formula	space group	system	method	remark	result
hydroxylated α-Al$_{2}$O$_{3}$(0001) slab bearing 15.3 bridging OH per square nanometer of surface	-	band of the bend of OH bonded to two Al (the 2nd highest in wavenumber of 3 such; 2 modes per cell) at the reacting site before the step O-H* + Si(nPr)Cl3 → O-Si(nPr)Cl2* + HCl, cell area 1.4 nm²	r2SCAN+rVV10	such values missed their lab check in r2SCAN+rVV10; less sure, as it couples to atoms that were held	harmonic wavenumber of the band's lowest mode 806 cm-1; harmonic wavenumber of the band's highest mode 817 cm-1
LiF(100)	-	ligand transfer F* + Htfac → tfac* + HF (tfac = trifluoroacetylacetonate), which hands tfac to a top Li atom (originally bonded to 5 F), 1.18 nm² cell	r2SCAN+rVV10	the ligand ends on another atom	zero-point correction to the reaction energy (from the separated reactants to the separated products) -0.11 eV
non-crystalline Si$_{2}$N$_{2}$O with functional groups at areal densities of 1.7 nm⁻² (NH$_{2}$), 3.4 nm⁻² (OH) and 3.4 nm⁻² (NH)	-	etch step (*N)(*O)2Si(OH) + H2O(g) → (*N)(*O)Si(OH)2 + *OH (H2O breaking the Si-O back bond, with a neighbouring group of the surface as the proton's relay), reacting Si initially has nearest neighbors O at 1.62, 1.63 and 1.63 Å and N at 1.71 Å and loses its bond to the one at 1.63 Å, 1.18 nm² cell	RPBE//r2SCAN+rVV10	not checked against measurements; its edge-sharing tetrahedra may be unusually reactive; one patch of a glass that a learned potential made; one site of one small amorphous model; the surface is metastable, as it has a lower form	reaction energy (from the separated reactants to the product) 0.57 eV
rutile SnO2	P42/mnm	Ga on Sn's site next to Zn on Sn's site, charge -2, spin 1/2, about Cs symmetry, nucleus: O with 1 Ga at 2.09 Å, 1 Sn at 2.14 Å and 1 Zn at 2.29 Å, with the most spin	r2SCAN on HSE06 geometries	-	quadrupole coupling eQVzz/h of ¹⁷O -12.9 MHz; net spin on the atom (in its Voronoi cell) 0.866 electrons
zinc-blende GaAs	F-43m	As on Ga's site next to Zn on Ga's site, in its lowest form at each charge	DFT-r2SCAN	-	lowest principal value of the elastic dipole (positive if it expands the crystal) (charge +1, Fermi level at the valence band top) 1.7 eV; middle principal value of the elastic dipole (positive if it expands the crystal) (charge +1, Fermi level at the valence band top) 1.8 eV; highest principal value of the elastic dipole (positive if it expands the crystal) (charge +1, Fermi level at the valence band top) 1.8 eV
interstitial H near the interface of SiO2 on relaxed Si0.25Ge0.75(001)	-	depth of 1.5 Å in amorphous SiO$_{2}$ from interface 2, 1 O neighbor(s) in charge state +1, 1 Si neighbor(s) in charge state -1	DFT-HSE06	one site in one model; its depth differs with its charge	net spin moment (charge state -1) 0.00 μB; length of the H atom's shortest bond, to Si (charge state -1) 1.485 Å; intrinsic atomic orbital (IAO) charge of the H atom (charge state -1) -0.20 e
solid Cr(C5H5)(CO)3H	-	molecular crystal, space group P21/c, 4 formula units per primitive cell	PBE0-D4//rev-vdW-DF2	the same calculation in rev-vdW-DF2 missed its lab check on differences between like compounds	static sublimation energy (no vibrations) 80.1 kJ/mol; sublimation enthalpy at 298 K 75.6 kJ/mol; D4 dispersion part of the static sublimation energy 80.0 kJ/mol
TiN(001)/m-HfO$_{2}$(010)/TiN(001) stack	-	Hf atom (bonded to 6 O at 2.00 to 2.36 Å and 1 N at 2.64 Å; 2.5 Å from the defect's centre; 2.8 Å into the monoclinic HfO2(010) from the electrode's outer plane) at an O vacancy (4.4 Å into the monoclinic HfO2(010) from the electrode's outer plane) in a stack	r2SCAN ΔSCF	atoms' shifts narrowly missed their lab check; one small model of the interface; the stack has a lower, rebuilt form; the oxide's binding energies are probably too high	difference of the Hf 4f binding energy from that of gaseous HfF4 (the solid's counted from the Fermi level, and the gas's from the vacuum level) -8.53 eV
tetragonal Ta	#136	$\mathrm{C_{i}}$ defect, CH$_{4}$ and H$_{2}$ partial pressures of 1 bar each, compound formation neglected	RPBE on rescaled r2SCAN geometries	the same calculation in r2SCAN missed its lab check on heats of solution; beyond the dilute limit, so only a formal value	log10 of the solubility in C atoms per host atom (100 °C) 0.2; log10 of the solubility in C atoms per host atom (400 °C) 2.2; log10 of the solubility in C atoms per host atom (800 °C) 3.4
missing Ge atom close to the HfO$_{2}$/Ge(001) heterointerface	-	at a depth of 3.2 Å in the Ge from interface 1, between its upper (001) surface and HfO$_{2}$, site bound to 4 Ge	HISS	one site in one model; a metastable level in HSE06; includes a wider rearrangement of the stack; not converged with the cell's size; the same calculation in HSE06 missed its lab check	transition level above valence band of Ge (0/-1) 0.67 eV
orthorhombic Ni$_{2}$Si	#62	vacancy-assisted germanium migration, at a Ni lattice site with a paired Ni vacancy, cell axes ordered b < a < c, rich limits bounded by the pure elements or by spontaneously forming vacancies, no competing compounds included	DFT-r2SCAN	this method missed its lab check; diffusion in real samples may be far faster	activation energy of diffusion with equilibrium vacancies (Ni-rich) 2.00 eV; activation energy of diffusion with equilibrium vacancies (Si-rich) 1.21 eV
reaction Ru(EtCp)2* → Ru(cyclo[C(CHCH3)CHCHCHCH])(EtCp)* + H* on Ru(0001) precovered with 7.5 CO per nm²	-	surface cell area 1.59 nm²	optB88-vdW//rev-vdW-DF2	the same calculation in rev-vdW-DF2 missed its lab check on clean surfaces' barriers	activation barrier from the adsorbed reactant 0.64 eV; energy of the transition state less that on the clean surface, both relative to the gas -0.27 eV
amorphous oxide of In and Ga in the atomic ratio 2:1	-	O atom (bonded to 1 In and 2 Ga at 1.82 to 2.16 Å), sample 5, generated by quenching, no defect introduced	r2SCAN with semicore states	such values missed their lab check; a learned potential made the glass	quadrupole coupling C_Q of ¹⁷O 5.58 MHz
clean β-Ga$_{2}$O$_{3}$(010) slab	-	surface Ga atom (bonded to 2 O, and to 2 F of the adsorbate; 0.2 Å below the adsorbate-free surface's top heavy atom) beside reacted NF3 (split into NO (with O from the slab, with no bond to the surface) and 3 × F (on Ga)), at a coverage of 0.73/nm²	r2SCAN ΔSCF on r2SCAN+rVV10 geometries	its lab check passed, but had no case like this; the surface is metastable, as it has a lower form; other products may be lower	core-level Ga 2p3/2 binding-energy shift (relative to the substrate's own line) 1.28 eV; initial-state part of the Ga 2p3/2 shift (relative to the substrate's own line) 0.93 eV; final-state (screening) part of the Ga 2p3/2 shift (relative to the substrate's own line) 0.35 eV
amorphous oxide of In and Ga in the atomic ratio 1:2	-	Ga atom (bonded to 5 O; 3.10 Å from the defect) at interstitial H (charge +1; as a hydroxyl; nearest metals Ga at 2.3 Å, In at 2.7 Å, Ga at 3.1 Å, In at 3.3 Å and Ga at 3.3 Å)	DFT-r2SCAN	not checked against measurements; a learned potential made the glass; without the cell's charged background, about 0.2 eV higher per unit of positive charge; with the core hole its sign may differ	initial-state Ga 1s binding-energy shift (relative to its element's mean in the defect-free film) 0.45 eV; initial-state Ga 1s binding-energy shift (relative to the same atom without the defect) 0.09 eV
amorphous La2Si2O7	-	reaction Si-O + H2 → Si-H + H-O of one molecule with one Si-O bond, at one 1.63 Å bond picked for a low transition state, with the attacked Si bonded to 4 O, and the leaving O to 1 Si and 2 La at angles of 99° and 124° to the bond	r2SCAN on r2SCAN+rVV10 geometries	barely checked against measurements; a learned potential made the glass; other bonds change too; probably about 0.2 eV too low, to judge by coupled cluster on molecules; the search is unsure in glasses with a metal; the highest of 2 saddles; includes a lasting rearrangement of the glass; a higher saddle may lie on the way	transition-state energy (relative to the free gas and the empty glass) 1.74 eV
(100) germanium substrate, originally bare with buckled dimers in a p(2×2) pattern, that has taken up 1.6 × 10¹⁴ O atoms cm⁻²	-	recoil ejection of Ge from the surface, kick along the outward normal to Ge, 3 Ge-Ge and 2 Ge-O bonds to the surface, 0.82 Å below the highest atom, 1.28 nm² cell at 0 K	DFT-r2SCAN	this method missed its lab check on differences between elements' cohesive energies	frozen-atom removal energy (to take neutral Ge far away with every atom frozen) 7.84 eV
a-In$_{2}$O$_{3}$	-	In atom (bonded to 5 O at 2.03 to 2.18 Å), sample 6, generated by quenching, no defect introduced	r2SCAN with semicore states	such values missed their lab check, which had only other elements; a learned potential made the glass	quadrupole coupling C_Q of ¹¹⁵In 100 MHz
tetragonal TiAl$_{3}$	#139	vacancy-assisted manganese migration, Mn_Al + V_Al start, lowest-energy pair with Mn on the Ti site, rich limits from the elemental phases or spontaneous vacancy formation, competing phases ignored	DFT-r2SCAN	this method missed its lab check; a lower, disordered structure isn't counted; an upper bound; diffusion in real samples may be far faster	activation energy of diffusion with equilibrium vacancies (Ti-rich) 2.85 eV; activation energy of diffusion with equilibrium vacancies (Al-rich) 3.43 eV
aqueous conversion of [Zr(C2H4NO2)(OH)2(H2O)3]⁺ (capped trigonal prismatic, singlet, ligand bound by 1 amine N and 1 carboxyl O) to [Zr(C2H5NO2)(OH)3(H2O)2]⁺ (octahedral, singlet, ligand bound by 1 carboxyl O, protonated at amine N)	-	balanced by liquid water; ligand, in any protonation state: glycinate	ωB97M-V/SMD//B3LYP-D4 with 12 explicit outer waters and a learned potential's vibrations	not checked against measurements; unsure by about 10 kJ/mol	standard Gibbs energy change at 25 °C 50.0 kJ/mol
monoclinic HfO$_{2}$	-	$\mathrm{Sn_{Hf}}$–$\mathrm{Sr_{Hf}}$ pair, charge -1, spin 1/2, about C1 symmetry, nucleus: Sr with 7 O at 2.27 to 2.52 Å, part of the defect, 4.45 Å from the atom with the most spin	r2SCAN on HSE06 geometries	this charge is never the stable one; the sign means little, as η is near 1	quadrupole coupling eQVzz/h of ⁸⁷Sr 81.2 MHz
In-Ga-Zn oxide (amorphous, 3:1:1 metal atomic ratio)	-	Ga atom (bonded to 4 O; 2.99 Å from the defect) at an O vacancy holding one H (charge +1; as H on metal; the missing O was bonded to 2 In, 1 Ga and 1 Zn; nearest metals Ga at 1.7 Å, In at 2.2 Å, In at 2.3 Å, Zn at 2.7 Å and Ga at 3.2 Å)	LAK on r2SCAN geometries	such values missed their lab check; a learned potential made the glass; includes a lasting rearrangement of the glass; the sign means little, as η is near 1	quadrupole coupling C_Q of ⁷¹Ga 14.6 MHz
decomposition of adsorbed MoO$_{2}$Br$_{2}$ to adsorbed MoOBr$_{2}$ and adsorbed O on silicon-terminated tetragonal MoSi$_{2}$(112) with 16.9 extra silicon atoms preadsorbed per square nanometer	-	surface cell area 1.24 nm²	RPBE//rev-vdW-DF2	the layer has a lower arrangement that the search missed; the barrier may be too high, as the path starts above the reactants' lowest state; the surface itself rearranges; counts from the reactant's rearranged layer; the top may be too high, as its layer is in a higher form than the reactant's	energy of the transition state relative to the gas-phase reactant -0.41 eV; energy of the transition state less that on the clean surface, both relative to the gas 0.62 eV
gas-phase Sn(N(CH$_{3}$)$_{2}$)4 + N$_{2}$H$_{4}$ → Sn(N(CH$_{3}$)$_{2}$)3(NH$_{2}$NH) + HN(CH$_{3}$)$_{2}$	-	-	PBE0-D3(BJ)//ωB97X-D3(BJ)	-	reaction enthalpy at 298 K 3.2 kJ/mol
aluminum-doped Hf$_{0.75}$Zr$_{0.25}$O$_{2}$ in the polar Pca2_1 phase, Al on 6.25% of cation sites with compensating V_O on 1.56% of O sites	-	zero stress, one Hf$_{23}$Zr$_{7}$Al$_{2}$O$_{63}$ special quasirandom structure (SQS)	DFT-PBEsol	not checked against measurements	lattice constant a 5.226 Å; lattice constant b 5.005 Å; lattice constant c 5.038 Å
amorphous oxide of Ga and Zn in the atomic ratio 1:2	-	O atom (bonded to 2 Ga and 1 Zn at 1.81 to 1.89 Å), sample 7, generated by quenching, no defect introduced	LAK on r2SCAN geometries	such values missed their lab check; a learned potential made the glass	quadrupole coupling C_Q of ¹⁷O 4.61 MHz
hydroxylated monoclinic-phase ZrO$_{2}$(-111) slab with 2.3 on-top OH, 2.3 bridging OH and 2.3 H$_{2}$O per nm²	-	reaction O-H* + ZrCp(NMe2)3 → O-Zr(C5H5)(NMe2)2* + HNMe2 (first ligand exchange), 1.33 nm² surface cell	r2SCAN+rVV10	not checked against measurements	adsorption energy before reaction (negative if bound) -1.10 eV; reaction energy (from the separated reactants to the separated products) -1.64 eV; reaction energy (from the separated reactants to the separated products, at the best site found) -1.69 eV; reaction energy (from the separated reactants to the adsorbed products, before desorption) -1.35 eV
aqueous WO$_{2}$(OH)-OWO$_{2}$OH + HF$_{2}$⁻ reaction (W–O cleavage, WO$_{3}$ cluster model)	-	3 extra explicit H2O, [etchant] = 1 M, incoming ligand coordinates to the metal first	PBE0-D3(BJ)/SMD//B3LYP-D4	this method missed its lab check; the metal has fewer neighbors than in many solids, so may react far more easily than its film; the metal may hold too few waters; ωB97M-V's barriers on metals are below measured ones; forms with a further bridge, which can be much lower, were left out	Gibbs energy barrier at 25 °C (largest rise from the reactants or any minimum reached first) 49.7 kJ/mol; log10 of the Eyring rate per bond in s⁻¹ (25 °C, 1 mol/L of etchant) 4.1
C-type Y$_{2}$O$_{3}$	-	$\mathrm{N_{O}}$–$\mathrm{V_{Y}}$ pair, charge +1, spin 1/2, on the Y site with 6 O at a mean 2.28 Å, about C1 symmetry, nucleus: N with 2 O at 1.36 Å and 2 Y at 2.87 to 2.94 Å, part of the defect and with the most spin	r2SCAN on HSE06 geometries	in a test radical the isotropic part was over 25% off the all-electron value	isotropic ¹⁴N hyperfine coupling a 60.2 MHz; axial ¹⁴N hyperfine coupling b (A∥ = a + 2b) 39.2 MHz
cubic OsAl	#221	$\mathrm{Ni_{Al}}$ defect, rich limits from the elemental reference phases or the onset of spontaneous vacancy formation, neglecting secondary compound phases	RPBE on r2SCAN geometries	not checked against measurements	solution energy (Os-rich, Ni from bulk Ni) 0.66 eV; solution energy (Al-rich, Ni from bulk Ni) 1.38 eV
pristine ZrN(100) surface	-	etch step *Zr + *NH2 + HCl(g) → *Zr-Cl + NH3(g) (HCl turning NH2 into NH3; once the site has reacted with 2 HCl), 1.36 nm² surface cell	r2SCAN+rVV10	the saddle covers only a later part of the step	Zr-Cl distance at the transition state (a bond that the reaction forms) 2.79 Å; N-H distance at the transition state (a bond that the reaction forms) 1.97 Å; Cl-H distance at the transition state (a bond that the reaction breaks) 1.33 Å; N-Zr distance at the transition state (a bond that the reaction breaks, shorter of two) 2.34 Å; N-Zr distance at the transition state (a bond that the reaction breaks, longer of two) 2.38 Å; lower bound on the transition state's imaginary frequency 60 cm-1
wurtzite AlN	P63mc	Fe on Al's site, charge 0, spin 5/2, about C3v symmetry, nucleus: Al with 4 N at 1.88 to 1.90 Å, 3.09 Å from the atom with the most spin, mean of 3 alike	r2SCAN on HSE06 geometries	the isotropic part lacks core polarization	isotropic ²⁷Al hyperfine coupling a 1.89 MHz; axial ²⁷Al hyperfine coupling b (A∥ = a + 2b) 0.69 MHz